Computed values

Within r²SCAN+rVV10, rhombohedral MoS2(0001) on top of rhombohedral CaPtF6(01-12) is found to have a separation work of 0.23 J/m2, a smallest cross-interface atomic separation of 2.82 Å and an interface dipole of -0.13 eV.

Within r²SCAN+rVV10, L12 VIr3(111) on top of orthorhombic Al4CO4(110) (remark: this method failed a lab check: work of separation) is found to have a separation work of 1.33 J/m2.

Within r²SCAN+rVV10, a K(110)/B-ended W2B(001) (CuAl2 structure) stack is found to have an ideal work of separation (W_sep) of 1.15 J/m2, an adhesion work (no more than twice the surface energy of the metal) of 0.26 J/m2, an angle of contact of 0 degrees and an interface spacing of 2.30 Å.

Within r²SCAN+rVV10, fcc Au(111) on top of monoclinic GdNbO4(010) (remark: this method failed a lab check: work of separation) is found to have a separation work of 0.57 J/m2.

cubic ScAs(100) on top of monoclinic TiS3(001) was studied in r²SCAN+rVV10 (remark: this method failed a lab check: work of separation), where its separation work equals 0.43 J/m2.

orthorhombic Zr3AlN(010) on top of orthorhombic TiSi(001) was studied in r²SCAN+rVV10, where its separation work equals 3.02 J/m2, its smallest cross-interface atomic separation equals 2.55 Å and its work function of Zr3AlN minus that of TiSi equals 0.04 eV.

α-W(100) on top of tetragonal Ti5Si4(001) was studied in r²SCAN+rVV10, where its separation work equals 5.30 J/m2, its smallest cross-interface atomic separation equals 2.46 Å and its work function of W minus that of Ti5Si4 equals 0.40 eV.

Within r²SCAN+rVV10, orthorhombic PtSi(011) on top of monoclinic XeF4(100) (remark: this method failed a lab check: work of separation) is found to have a separation work of 5.97 J/m2.

Within r²SCAN+rVV10, a W(110)/TiAl-ended Ti3AlC(001) (antiperovskite structure) stack is found to have an ideal work of separation (W_sep) of 4.06 J/m2, an adhesion work (no more than twice the surface energy of the metal) of 4.06 J/m2, an angle of contact of 88 degrees and an interface spacing of 2.18 Å.

Within r²SCAN+rVV10, hexagonal WN(10-10) on top of cubic TiC(100) is found to have a separation work of 0.69 J/m2, a smallest cross-interface atomic separation of 2.57 Å and a work function of WN minus that of TiC of 0.42 eV.

Within r²SCAN+rVV10, P-4m2 InGaAs2(112) [zincblende (110)] on Ia-3 Lu2O3(110) is found to have a separation work of 0.69 J/m2, a smallest cross-interface atomic separation of 1.96 Å and an interface dipole of 1.65 eV.

Within r²SCAN+rVV10, P-4m2 AlGaAs2(100) [zincblende (110)] on Cmcm Ca3VN3(001) is found to have a separation work of 1.41 J/m2, a smallest cross-interface atomic separation of 1.86 Å and an interface dipole of 1.77 eV.

Within r²SCAN+rVV10, ZrSi2-type HfGe2(010) on top of cubic PbTiO3(110) (remark: this method failed a lab check: work of separation) is found to have a separation work of 2.32 J/m2.

Within r²SCAN+rVV10, bilayer TaNi2TeSe (remark: this method failed a lab check: work of separation) is found to have an interfacial work of separation of 0.363 J/m2.

trirutile ZnSb2O6(101) on top of cubic BeS(110) was studied in r²SCAN+rVV10, where its separation work equals 1.26 J/m2, its smallest cross-interface atomic separation equals 1.58 Å and its interface dipole equals -0.01 eV.

monoclinic ZrS3(001) on top of monoclinic Mg3P2O8(011) was studied in r²SCAN+rVV10, where its separation work equals 0.22 J/m2, its smallest cross-interface atomic separation equals 2.78 Å and its interface dipole equals -0.54 eV.

cubic ScAs(100) on top of hexagonal CaP(10-10) was studied in r²SCAN+rVV10 (remark: this method failed a lab check: work of separation), where its separation work equals 1.22 J/m2.

a Ni(111)/GeO2(0001) (quartz structure) stack was studied in r²SCAN+rVV10 (remark: this method failed a lab check: a work of adhesion's change between two substrates), where its ideal work of separation (W_sep) equals 0.43 J/m2, its adhesion work (no more than twice the surface energy of the metal) equals 0.43 J/m2 and its angle of contact equals 146 degrees.

orthorhombic BaPd(010) on top of rutile RuO2(110) was studied in r²SCAN+rVV10, where its separation work equals 2.11 J/m2, its smallest cross-interface atomic separation equals 2.56 Å and its work function of BaPd minus that of RuO2 equals -3.34 eV.

Within r²SCAN+rVV10, WC-type MoP(0001) on top of rhombohedral GeSb2Te4(0001) (remark: this method failed a lab check: work of separation) is found to have a separation work of 1.93 J/m2.

cubic FeNi3(110) on top of post-perovskite CaPtO3(110) was studied in r²SCAN+rVV10 (remark: this method failed a lab check: work of separation), where its separation work equals 3.38 J/m2.

a K(110)/NaF(001) (rock salt structure) stack was studied in r²SCAN+rVV10 (remark: this method failed a lab check: a work of adhesion's change between two substrates), where its ideal work of separation (W_sep) equals 0.12 J/m2, its adhesion work (no more than twice the surface energy of the metal) equals 0.12 J/m2 and its angle of contact equals 97 degrees.

Within r²SCAN+rVV10, CrB-type NiB(111) on top of tetragonal Mo5Si3(100) is found to have a separation work of 4.14 J/m2, a smallest cross-interface atomic separation of 2.15 Å and a work function of NiB minus that of Mo5Si3 of 1.08 eV.

Pm-3m LaPb3(110) on F-43m AlSb(110) was studied in r²SCAN+rVV10 (remark: this method failed a lab check: work of separation), where its separation work equals 0.98 J/m2.